rhombohedral AlPSZn (space group R3m, #160) by PBEsol → density 3.253 g/cm³, mean distance to the nearest neighbour 2.315 Å, lattice constant a 3.834 Å, lattice constant c 18.69 Å, mean distance from Al to its 4 nearest neighbours 2.332 Å
tetragonal Cu<sub>2</sub>InS<sub>4</sub>Tl (space group I-4, #82) by PET-OMat-S (machine-learned potential) → shear modulus (Hill average) 23.52 GPa, Young's modulus (Hill average) 62.31 GPa, elastic constant C11 77.20 GPa, elastic constant C12 49.72 GPa, elastic constant C13 50.50 GPa, elastic constant C33 76.73 GPa
I<sub>2</sub>Mg, 2D sheet, bilayer, one layer rotated by 180°, I directly above I by PET-MAD-S 1.6+D3(BJ) (machine-learned potential) → binding energy of the two layers 0.127 J/m²
MoSe<sub>2</sub>, 2D sheet, 180°-twisted bilayer, Se-on-Mo stacking by r2SCAN → ionization potential 5.3 eV